Crystal & Symmetry & System & Theory & Result \\
\hline
monoclinic CsHSe & Pm & - & HSE06 & average electron effective mass 0.40 m_e \\
trigonal Cs₂I₃K & P-3m1 & - & r²SCAN & directionally averaged hole effective mass (harmonic mean) 1.504 m_e \\
triclinic AsF₄ & P1 & P = 6 GPa & rVV10 & a-axis lattice constant 4.533 angstrom; b 4.479 angstrom; c lattice constant 6.283 angstrom; ρ 4.303 g cm⁻³; ⟨d_NN⟩ 1.764 angstrom; minimum first-shell coordination distance d_min of As 1.729 angstrom \\
orthorhombic B₂S₄Sr & Cccm & - & PBEsol & average electron effective mass 0.61 m_e \\